Computed values

crystal	symmetry	system	theory	remark	result
In-Ga-Zn oxide (amorphous, 2:1:1 metal atomic ratio)	-	O atom (of those within 4 Å) whose 1s level changes most at an O vacancy (charge 0)	HSE06 on r2SCAN geometries	such values missed their lab check; a learned potential made the glass; some sites may ionize in a larger cell; some sites include a lasting rearrangement of the glass	absolute value of C_Q(¹⁷O), averaged over 27 sites 3.47 MHz; unsigned ¹⁷O QCC (C_Q), min. over 27 sites 1.81 MHz; maximum absolute nuclear quadrupole coupling constant C_Q of oxygen-17 among 27 sites 6.22 MHz; standard deviation (1σ) of the magnitude of the ¹⁷O quadrupolar coupling constant C_Q over 27 sites 1.32 MHz; mean absolute ¹⁷O NQCC (C_Q) for the 4 sites with a first coordination shell of 2 In and 1 Ga 4.16 MHz; size of the quadrupole coupling C_Q of ¹⁷O (mean over the 5 sites where it's bonded to 2 In, 1 Ga and 1 Zn) 2.95 MHz
InGaZnO₄ (amorphous)	-	O atom (neighbours Ga at 1.88 Å (which has 3 O), Ga at 1.90 Å (4 O), Ga at 1.98 Å (5 O), In at 2.63 Å (6 O); 3.23 Å from the defect) at an O vacancy (charge +1; the missing O was bonded to 1 Ga and 3 Zn; nearest metals Ga at 1.6 Å, Zn at 2.0 Å, Zn at 2.7 Å, Zn at 2.8 Å and Ga at 3.6 Å)	HSE06 on r2SCAN geometries	a learned potential made the glass; this form is never the stable one in HSE06	s contribution to the local spin moment in the PAW sphere 0.003 electrons; p component of the local spin magnetization in the PAW sphere 0.057 electrons
MeNH2 adsorbed on bare W(110)	-	coverage 0.88 per nm², intact	vdW-DF2	the same calculation in r2SCAN+rVV10 missed its lab check	ΔE_ads (negative means binding) -1.07 eV
gas-phase dissociative ionization e⁻ + Ti(OtBu) → Ti + OtBu⁺ (rearranged) + 2 e⁻	-	-	r2SCAN-D4//ωB97X-D3(BJ)	not checked against measurements; a ground state's spin is unsure	thermodynamic energy threshold E_thr at 0 K 10.32 eV
SiCl₄ adsorbate on a distorted, bare cubic TaN(100) slab	-	non-dissociative adsorption, θ = 0.65 nm⁻²	rev-vdW-DF2	partly dissociated, with a bond stretched by over 18%; the thin slab distorts; the surface is metastable, as it has a lower form; at best metastable, as a reacted form is lower in r2SCAN+rVV10	shortest bond from adsorbate Cl to surface Ta 2.50 Å
Si(110) with a nitrided SiO₂ layer	-	Si dangling bond (backed by three Si, a centre of the Pb family) near the interface, in the silicon, 1.0 Å away from interface 2	TASK	one site in one model; the same calculation in HSE06 failed its lab check	defect effective U parameter centered on charge state 0 0.87 eV
BAs	F-43m	S substituting for As at the (111) coherent twin boundary, ortho-twin, in the +1 charge state	r2SCAN (VASP)	not checked against measurements; uncertain by about 0.005 eV from the potential step across the fault	dopant segregation energy at the site closest to the fault plane, taken from the side of the polar fault with the lower dopant energy, negative values meaning segregation is favored 0.049 eV; dopant segregation energy at the most favorable site near the fault, taken from the side of the polar fault with the lower dopant energy, negative values meaning segregation is favored -0.002 eV
wurtzite AlN co-doped with Ga (8.33% of cation sites) and La (8.33% of cation sites)	-	stress-free, Al₄₀Ga₄La₄N₄₈ SQS supercell, one configuration	r2SCAN+rVV10	-	Bader charge of Al (average) 2.49 e; Bader charge of Ga (average) 1.63 e; Bader charge of La (average) 1.78 e; Bader charge of N (average) -2.36 e
2H-WSe₂	P6₃/mmc	Ru replacing W (Ru(W))	DFT-HSE06	-	d_min(Ru–Se), q = 0 2.42 Å; displacement of Ru from the lattice site in charge state 0 0.31 Å; d_min(Ru–Se), q = -1 2.43 Å; displacement of Ru from the lattice site in charge state -1 0.31 Å
Cu–H bond scission of CuH* to Cu* + H* over Cu(111)	-	-	harmonic transition-state theory on rev-vdW-DF2	this method missed its lab check on barriers	200 °C forward rate constant, log10(k/s⁻¹) 12.0; 300 °C forward rate constant, log10(k/s⁻¹) 12.0; 400 °C forward rate constant, log10(k/s⁻¹) 12.1; log10 of the reverse rate constant in s⁻¹ at 300 °C, per site at unit coverages 10.4
a free-standing (11-20) film of 10 cation layers cut from wurtzite (P63mc) ZnO	-	at -2% biaxial strain, bare	one-shot HSE06 on r2SCAN+rVV10 orbitals and geometries	not checked against measurements	surface energy per unit area (mean of both faces, relative to the equally strained crystal) 1.10 J/m^2; energy relative to the bulk wurtzite (P63mc) phase without strain 209.4 meV per cation; energy of the equally strained crystal that it was cut from relative to the bulk wurtzite (P63mc) phase without strain 17.0 meV per cation
gas-phase ligand-exchange reaction TaF₅ + Al(CH₃)₃ → Ta(CH₃)F₄ + Al(CH₃)₂F	-	-	transition-state theory with Eckart tunneling on PBE0-D3(BJ)//ωB97X-D3(BJ)	not checked against measurements; in ωB97M-V at 300 °C it's limited by collisions, so only an upper bound; overstated, as the saddle lies below the reactants	log10(k∞/cm³ molecule⁻¹ s⁻¹) at 100 °C -9.5; log10(k∞/cm³ molecule⁻¹ s⁻¹) at 200 °C -9.5; log10(k∞/cm³ molecule⁻¹ s⁻¹) at 300 °C -9.6; log10(k∞/cm³ molecule⁻¹ s⁻¹) at 400 °C -9.9
clean a-HfO₂	-	etch step *HfF + HF(g) → *HfF-F + H (on 1 O) (HF splitting its H-F bond; once the site has reacted with 1 HF), simulation cell with a 1.19 nm² cross-section parallel to the surface	r2SCAN+rVV10	one patch of a glass that a learned potential made	hafnium-fluorine distance in the transition-state geometry, for the bond that forms 2.41 Å; r(F-H) at the TS, bond broken 1.16 Å; ω_imag at the TS, lower bound on its absolute value 475 1/cm
reaction Rh(Me-amd)* + O* → Rh(CH3NC(CH3)NCH2)* + OH* on Rh(111)	-	Me-amd: N,N'-dimethylacetamidinate	harmonic transition-state theory on RPBE//rev-vdW-DF2	-	log10 of the forward reaction rate per site in s⁻¹ at unit coverages and 200 °C -1.9; log10 of the forward reaction rate per site in s⁻¹ at unit coverages and 300 °C 0.5; log10 of the forward reaction rate per site in s⁻¹ at unit coverages and 400 °C 2.2; log10 of the reverse rate constant in s⁻¹ at 300 °C, per site at unit coverages 2.5
Hf at an Ru site in a-Ru₅₀Ta₅₀	-	site-averaged	DFT-r2SCAN	not checked against measurements; a learned potential made the glass; only 2 sites gave a value	substitutional energy with respect to bulk hafnium and bulk ruthenium 0.54 eV
TiN(111)/monoclinic HfO₂(001)/TiN(111) capacitor	-	O atom (bonded to 2 Hf at 2.11 to 2.36 Å and 3 Ti at 2.12 to 2.38 Å; 1.4 Å outside the electrode's outer plane) in a stack	LAK ΔSCF on r2SCAN geometries	atoms' shifts narrowly missed their lab check; one small model of the interface; the shift's zero is unsure by a few tenths of an eV	core-level shift (CLS) of O 1s from its mean binding energy in (001)-oriented monoclinic HfO₂ between 3 and 5.5 Å from the metal 0.17 eV
otherwise hydrogen-covered silicon (001)-(2×1) surface with SB steps in the rebonded configuration	-	reaction GeH4(g) → GeH3* + H* (dissociative adsorption; GeH3 goes to the Ge atom and H to the Si atom) at two neighbouring rebonded atoms at a step's foot (bare Si and bare Ge), cell cross-section 4.73 nm² parallel to the surface	RPBE//r2SCAN+rVV10	not checked against measurements	adsorption energy prior to reaction, negative for binding -0.12 eV; ΔE_rxn from the separated reactants to the product -1.94 eV
rhombohedral YOF	R-3m	Zn replacing Y (Zn(Y)), Δμi = 0 for all elements, relative to the elemental phases	r2SCAN with HSE06 band edges	not checked against measurements	formation energy for EF in the middle of the band gap 6.78 eV; lowest-formation-energy charge state at midgap -1 e
aqueous Si-O scission with H₃PO₄ as the etching species (Si(OSiH₃)₃-OSiH₃ cluster for SiO₂)	-	1 M etchant, 3 more waters treated explicitly, associative channel	ωB97M-V/C-PCM//B3LYP-D4	this method missed its lab check; in ωB97M-V/SMD it lies below a neighboring minimum, so is no barrier from that side	first transition-state free energy referenced to the reactants at infinite separation (silicon–oxygen bond formation, 25 °C) 62.2 kJ mol⁻¹; ΔG‡ for Si-O bond cleavage via TS3 measured from the separated reactants at 25 °C 73.2 kJ mol⁻¹
clean Zr-terminated Zr₂Si(101) surface (CuAl₂-type structure)	-	as-cut spacing of 0.38 Å from the top layer to the (Si) layer below, primitive surface cell	DFT-r2SCAN	not checked against measurements	fraction of electron reflection that is interband 0.31
H-covered Si(110)	-	reaction Si3H8(g) + H* → Si2H5* + SiH4(g) (exchange with a surface group; the molecule's Si atom gives one of its own H atoms to the leaving group, and takes the surface's) at a surface Si atom, 1.25 nm² cell	rev-vdW-DF2//r2SCAN+rVV10	not checked against measurements	adsorption energy prior to reaction, negative for binding -0.35 eV; overall reaction energy, from separated reactants to separated products -0.25 eV; pre-desorption reaction energy, from separated reactants to adsorbed products -0.41 eV; E_des of the gaseous product 0.17 eV
the first transition state in the aqueous cleavage of the Si-N bond of Si(OH)3-NHSiH3 (a cluster model of silicon nitride) by acid hydrolysis with H3O⁺	-	3 further explicit waters, etchant at 1 mol/L, associative path; at this point: Si-O forms	ωB97M-V/SMD//B3LYP-D4	-	Wiberg bond order between the central Si and the leaving N 0.51; IAO atomic charge at the Si centre 1.88 e; IAO charge on the leaving N -0.94 e; WBI of the forming Si–O bond 0.21
clean Pt(111) surface	-	O atom (bonded to 3 Pt of the surface) of the adsorbed product of the step MoO2Cl2 → MoOCl2* + O*, θ = 0.94 nm⁻²	r2SCAN on r2SCAN+rVV10 geometries	the program warned about the relaxation's electronic state; the product may have lower forms	Q_Bader of O (ground state) -0.71 e; final-state partial charge on O from Bader analysis, including the charge of the core hole -0.60 e; screening electrons gained by the adsorbate with the core hole (Bader count, which overstates charge transfer) 0.90
an isolated pair of neutral Zr and La atoms	-	lowest electronic state found, relative to the separate atoms	scalar-relativistic PBE0	not checked against measurements	interatomic potential energy U(r) at r = 1.4 Å 49.74 eV; interatomic potential energy U(r) at r = 1.5 Å 31.66 eV; interatomic potential energy U(r) at r = 1.6 Å 19.57 eV; interatomic potential energy U(r) at r = 1.8 Å 5.816 eV; interatomic potential energy U(r) at r = 2 Å -0.088 eV; interatomic potential energy U(r) at r = 2.2 Å -2.185 eV
gaseous Mo(O)Et⁻	-	triplet, anion of: ethyloxomolybdenum	PBE0-D3(BJ)//ωB97X-D3(BJ)	the singlet is spin-contaminated, so the true gap is probably about twice this; a ground state's spin is unsure	singlet–triplet electronic energy gap (ES − ET) 0.24 eV
gaseous FeCp(CO)2⁺	-	triplet, cation of: dicarbonyl(cyclopentadienyl)iron	PBE0-D3(BJ)//ωB97X-D3(BJ)	the singlet is spin-contaminated, so the true gap may differ much	singlet–triplet electronic energy gap (ES − ET) 0.34 eV
coherent epitaxial Fe film on Ir(110)	-	-	r2SCAN+rVV10	-	coherency strain relative to fcc (110) with the same volume per atom (tensile positive) 6.6 %
amorphous Ga-Zn oxide (Ga:Zn = 2:1)	-	O atom (of those within 4 Å) whose 1s level changes most at an O vacancy holding one H (charge +1)	LAK ΔSCF on r2SCAN geometries	not checked against measurements; a learned potential made the glass; some sites include a lasting rearrangement of the glass	1-sigma scatter of the oxygen 1s core-electron binding energy shift (ΔCEBE) across 6 sites 0.72 eV
amorphous In-Zn mixed oxide with a molar In-to-Zn ratio of 5:1	-	O atom (bonded to 4 In; 2.89 Å from the defect) at interstitial H (charge +1; as a hydroxyl; nearest metals In at 2.5 Å, In at 2.6 Å, In at 2.7 Å, In at 2.9 Å and In at 3.0 Å)	HSE06 on r2SCAN geometries	such values missed their lab check; a learned potential made the glass	oxygen-17 quadrupolar coupling C_Q 3.55 MHz
α-cristobalite SiO2(101) with 4.9 single silanols per nm²	-	reaction O-H* + Hf(NEt2)4 → O-Hf(NEt2)3* + HNEt2 (first ligand exchange), 1.63 nm² cell	RPBE//r2SCAN+rVV10	not checked against measurements; includes a rearrangement after desorption; other bonds change too	E_des of the gaseous product -1.71 eV
asymmetric 27.8° grain boundary (2 -8 7)/(-10 4 1) (Σ13) in L12 Al3Lu	-	-	r2SCAN + Landauer transport	this method missed its lab check on pure metals' clean boundaries; a lower structure may exist	resistance-area product 1.82 fΩ m²; average electron reflection coefficient, incident from the (2 -8 7) grain 50.4 %; average electron reflection coefficient, incident from the (-10 4 1) grain 51.4 %; specific Landauer conductance (per unit area) 0.2804 ×10¹⁵ S/m²
polar Pca2₁ phase of HfO₂ with 6.25 cat.% Ti	-	(111) layer, +2% biaxial strain, one quasi-random Hf₃₀Ti₂O₆₄ structure, lowest polarization-inversion path found with no constraint on the path, 32 formula units	r2SCAN+rVV10	not checked against measurements	energy barrier for polarization reversal 38.8 meV per formula unit